Computed values

[r2SCAN] Ag5F8La (space group I-4m2): energy separation between the two highest valence bands = 0.13 eV
[r²SCAN+rVV10] Br6Cs2LiSc (space group R-3m): energy separation between the two highest valence bands = 0.01 eV